First-principles data

## amorphous InGaZnO4, O atom (bonded to 2 In and 1 Ga; 3.59 Å from the defect) at an O vacancy holding one H (charge +1; as H on metal; the missing O was bonded to 2 Ga and 2 Zn; nearest metals Zn at 1.7 Å, Ga at 1.7 Å, Ga at 2.3 Å, Zn at 2.6 Å and Zn at 3.6 Å)
r2SCAN meta-GGA results
remark: not checked against measurements; a learned potential made the glass; without the cell's charged background, about 0.2 eV higher per unit of positive charge; with the core hole its sign may differ
initial-state O 1s core-level binding energy shift relative to the O average in the defect-free film: -0.31 eV
initial-state ΔBE(O 1s) vs. the same atom without the defect: 0.02 eV

## amorphous phase of In-Ga-Zn-O with 1:2:1 cation stoichiometry, O atom (bonded to 1 In, 2 Ga and 1 Zn; to 2 Ga and 1 Zn without the defect; 3.51 Å from the defect) at an O vacancy (charge 0; the missing O was bonded to 3 Ga; nearest metals Ga at 1.6 Å, Ga at 1.8 Å, Ga at 2.4 Å, Zn at 2.7 Å and Ga at 3.5 Å)
r2SCAN meta-GGA results
remark: not checked against measurements; a learned potential made the glass; with the core hole its sign may differ
initial-state O 1s core-level binding energy shift relative to the O average in the defect-free film: 0.38 eV
initial-state ΔBE(O 1s) vs. the same atom without the defect: 0.17 eV